With LAK, we obtain for monoclinic BiNbO4 (bismuth orthoniobate) in C2/c, No. 15 a ΔEf of -2.42 eV per atom.

With MS1, we obtain for cubic La3Cu4Sn4 in I-43m, No. 217 (remark: doubtful: it includes the strain energy of another functional's geometry) a ΔEf of -0.46 eV per atom.

Calculations on tetragonal RbCu2Zn2As3 in P-4m2, No. 115 with DFT (r2SCAN) yield a ΔEf of -0.25 eV per atom.

With DFT-PBEsol, we obtain for Mn4As3 in C2/m (remark: not the ground state) a ΔEf of -0.18 eV per atom.

With PET-OMat-S (machine-learned potential), we obtain for monoclinic ordered Ti2AlSn2.5Ge0.5 in Cm, No. 8 a ΔEf of -0.25 eV per atom.

With DFT (r2SCAN), we obtain for rhombohedral BGa3Al3Sb7 in R3m, No. 160 a ΔEf of -0.08 eV per atom.

Calculations on IrAlCoCu in P3m1 with revTPSS (remark: doubtful: it includes the strain energy of another functional's geometry) yield a ΔEf of -0.05 eV per atom.

With SCAN, we obtain for tetragonal Ir3Au in I4/mmm, No. 139 (remark: doubtful: it includes the strain energy of another functional's geometry) a ΔEf of 0.42 eV per atom.

Calculations on hexagonal Y6FeAs2 in P-62m, No. 189 with hybrid DFT (HSE06) (remark: doubtful: it includes the strain energy of another functional's geometry) yield a ΔEf of -0.67 eV per atom.

With DFT (r2SCAN), we obtain for BiSbTe3 in R3m a ΔEf of 0.04 eV per atom.

With DFT (r2SCAN), we obtain for trigonal Ga2B2As3Sb in P3m1, No. 156 a ΔEf of 0.11 eV per atom.

With hybrid DFT (HSE06), we obtain for orthorhombic CaRuN3 in Cmcm, No. 63 (remark: doubtful: it includes the strain energy of another functional's geometry) a ΔEf of -0.08 eV per atom.

Calculations on hexagonal LaV2 in P6/mmm, No. 191 with DFT (r2SCAN) (remark: not the ground state; doubtful) yield a ΔEf of 0.82 eV per atom.

With DFT (r2SCAN), we obtain for Tl2Pd3Se4 in Fmmm (remark: doubtful: it includes the strain energy of another functional's geometry) a ΔEf of -0.41 eV per atom.

With DFT (LDA), we obtain for orthorhombic InAsO4 (indium orthoarsenate) in C2221, No. 20 a ΔEf of -1.53 eV per atom. Experiment gives InAsO4 (phase not stated) a formation enthalpy of -233.8 kcal/mol (298 K).

Calculations on orthorhombic CaPb2Hf3O9 in Cmmm, No. 65 with DFT (LDA) (remark: doubtful: it includes the strain energy of another functional's geometry) yield a ΔEf of -3.16 eV per atom.